Simulation summary

r2SCAN+rVV10 run on bare Si(100), with buckled dimers (p(2×2)), surface Si atom (bonded to 3 Si, and to Co of the adsorbate; 0.2 Å below the adsorbate-free surface's top heavy atom) beside intact adsorbed CoCp(CO)2, coverage 0.85 per nm² (remark: partly dissociated, with a bond stretched by over 18%) finished: smallest bond length d(Si–Si) = 2.36 angstrom, length of the longest silicon–silicon bond = 2.37 angstrom, Si(surface)-Co(adsorbate) bond distance = 2.32 angstrom